Simulation summary

compound	system	theory	remark	result
dissociation of adsorbed N<sub>2</sub>O to adsorbed NO and N on Mo(110) with 2.3 preadsorbed acetylacetonate ligands per nm²	1.75 nm² cell, acac: acetylacetonate	harmonic transition-state theory on rev-vdW-DF2	this method missed its lab check on clean surfaces' barriers; the layer rearranges into a higher form than its reference, and a lower one may exist; an adsorbed state may be short-lived; it may split as it lands; the layer has a lower arrangement that the search missed; the barrier may be too high, as the path starts above the reactants' lowest state	log10(k<sub>f</sub>/s⁻¹) at 200 °C 5.0; log10(k<sub>f</sub>/s⁻¹) at 300 °C 6.4; log10(k<sub>f</sub>/s⁻¹) at 400 °C 7.4
CH<sub>3</sub>OH* → CH<sub>3</sub>* + OH* on Al/Ru-terminated RuAl(110)	-	harmonic transition-state theory on r²SCAN+rVV10//rev-vdW-DF2	the same calculation in rev-vdW-DF2 missed its lab check on barriers; the path may rise further; only an estimate, as no saddle converged; the slab's lower magnetic state isn't used	log10(k<sub>f</sub>/s⁻¹) at 200 °C 4.9; log10(k<sub>f</sub>/s⁻¹) at 300 °C 6.0; log10(k<sub>f</sub>/s⁻¹) at 400 °C 6.8; base-10 logarithm of the per-site reverse rate constant in s⁻¹ at 300 °C and unit coverages -4.6; log10 of the fraction of gas-phase collisions with the surface that lead to reaction at 300 °C -3.3
the reaction CoH(PF3)4* → CoH(PF3)3* + PF3* on Si-terminated CoSi2(111) precovered with 8.1 H per nm²	1.49 nm² cell	harmonic transition-state theory on RPBE//rev-vdW-DF2	the layer has a lower arrangement that the search missed; only an estimate, as no saddle converged; may be too fast, as any rise to the separated fragments isn't counted; the reactant is unbound in this method, so this means little	log10(k<sub>f</sub>/s⁻¹) at 200 °C -12.2; log10(k<sub>f</sub>/s⁻¹) at 300 °C -8.0; log10(k<sub>f</sub>/s⁻¹) at 400 °C -5.0
CH<sub>3</sub>CH(CH<sub>3</sub>)OH* → CH<sub>3</sub>CH(CH<sub>3</sub>)O* + H* on Ru(0001) at a TMM precoverage of 2.9 nm⁻²	1.02 nm² cell, tmm: trimethylenemethane	harmonic transition-state theory on rev-vdW-DF2	this method missed its lab check on clean surfaces' barriers; may be too fast, as any rise to the separated fragments isn't counted	log10(k<sub>f</sub>/s⁻¹) at 200 °C 3.2; log10(k<sub>f</sub>/s⁻¹) at 300 °C 4.5; log10(k<sub>f</sub>/s⁻¹) at 400 °C 5.4; log10(reaction probability per collision from the gas) at 300 °C, site blocking by the layer ignored -8.5
SiCl<sub>2</sub>F<sub>2</sub>* → SiClF<sub>2</sub>* + Cl* on Si-terminated ZrSi<sub>2</sub>(021) (c < a < b)	-	harmonic transition-state theory on optB88-vdW//rev-vdW-DF2	the same calculation in rev-vdW-DF2 missed its lab check on barriers; DFT didn't follow the whole path	log10(k<sub>f</sub>/s⁻¹) at 200 °C 8.7; log10(k<sub>f</sub>/s⁻¹) at 300 °C 9.3; log10(k<sub>f</sub>/s⁻¹) at 400 °C 9.7; base-10 logarithm of the per-site reverse rate constant in s⁻¹ at 300 °C and unit coverages -3.0; log10 of the fraction of gas-phase collisions with the surface that lead to reaction at 300 °C -3.7
the reaction N2* → 2 N* on Ir(211) precovered with 9.1 NH per nm²	1.09 nm² cell	harmonic transition-state theory on r²SCAN+rVV10//rev-vdW-DF2	the same calculation in rev-vdW-DF2 missed its lab check on clean surfaces' barriers; the layer rearranges into a higher form than its reference, and a lower one may exist; the barrier may be too high, as the path starts above the reactants' lowest state	log10(k<sub>f</sub>/s⁻¹) at 200 °C -14.3; log10(k<sub>f</sub>/s⁻¹) at 300 °C -9.7; log10(k<sub>f</sub>/s⁻¹) at 400 °C -6.6
CH(ads) → C(ads) + H(ads) over Al-terminated NiAl (100)	-	harmonic transition-state theory on RPBE//rev-vdW-DF2	-	log10(k<sub>f</sub>/s⁻¹) at 200 °C -3.0; log10(k<sub>f</sub>/s⁻¹) at 300 °C -0.1; log10(k<sub>f</sub>/s⁻¹) at 400 °C 1.9; base-10 logarithm of the per-site reverse rate constant in s⁻¹ at 300 °C and unit coverages -0.6
CH<sub>2</sub>CHCH(a) → CH<sub>2</sub>CCH(a) + H(a) on the Rh(100) facet	-	harmonic transition-state theory on rev-vdW-DF2	this method missed its lab check on barriers	log10(k<sub>f</sub>/s⁻¹) at 200 °C 11.4; log10(k<sub>f</sub>/s⁻¹) at 300 °C 11.7; log10(k<sub>f</sub>/s⁻¹) at 400 °C 11.9; base-10 logarithm of the per-site reverse rate constant in s⁻¹ at 300 °C and unit coverages 7.7